DFT results

Within DFT-PBEsol, RbO3Br (R3m) is found to have a density of 3.996 g/cm³, a mean distance to the nearest neighbour of 1.954 Å, a lattice constant a of 6.143 Å, a lattice constant c of 8.138 Å and a mean distance from the Rb site to its 12 nearest neighbours of 3.194 Å. Experimentally, it has a = 6.2, c = 8.12 Å (G0_7 type).
silver monobromide (Cmcm, orthorhombic) was studied in DFT-r2SCAN (remark: doubtful), where its computed band gap equals 0.8 eV. As measured, AgBr (Fm-3m) has a band gap of 2.7 eV (indirect).